Calculations on Hf5Zr2C7 [I4/mmm] ((001) plane strained biaxially by -3%) with GGA-PBEsol yield an out-of-plane strain normal to (001) of 1.237 %.

Calculations on Sc2CS [R3m] with PET-MAD-S 1.6 (machine-learned potential) yield a lowest optical phonon frequency at Γ (imaginary shown as negative) of 63.79 cm-1.

Calculations on ordered SrZr0.5Ti0.5O3 [Pmm2] with GGA-PBE yield an effective mass of electrons of 0.80 m_0.

With DFT-LDA, we obtain for Mg2CdZnO4 [Amm2] (remark: doubtful: it includes the strain energy of another functional's geometry) a ΔEf of -2.09 eV atom⁻¹.

Calculations on rhombohedral LaAlO3 [R-3c] with r²SCAN (remark: doubtful: it includes the strain energy of another functional's geometry) yield an E − E(I4/mcm) of -0.040 meV per atom.

In the lab, Al2O3 (R-3c) shows an electronic permittivity of 3.1 (single crystal, 300 K). With GGA-PBE, we obtain for alpha-Al2O3 [R-3c] a lowest optical phonon frequency at Γ (imaginary shown as negative) of 286.7 cm-1 and a one-third of the trace of the high-frequency dielectric tensor of 3.261.

With PBE+D3(BJ), we obtain for BiI3 [C2/m] an average I-site bond length (2 nearest neighbors) of 3.094 Å.

Calculations on ordered Hg0.75Zn0.25S0.25Se0.75 [R3m] (cell parameters taken from Cd3ZnSSe3) with GGA-PBE yield a calculated band-gap energy of 0.00 eV.

With MACE-MPA-0 (machine-learned potential), we obtain for ordered Hf0.5Ti0.5Se2 [P-3m1] (remark: doubtful: it includes the strain energy of another functional's geometry) a ΔEf of -1.20 eV atom⁻¹.

As measured, GaN (F-43m) has a band gap of 3.23 eV (cubic, 300 K). With PBE+D3(BJ)-ATM, we obtain for zinc-blende GaN a calculated band-gap energy of 1.65 eV.

With revPBE, we obtain for TiAlO3 [R3c] a net spin moment of 0.20 μB/atom.

Calculations on MgCdZnO3 [P3m1] ((0001)-plane biaxial strain: -3%, cell clamped out of plane) with GGA-PBE yield an effective mass of electrons of 0.23 m_0.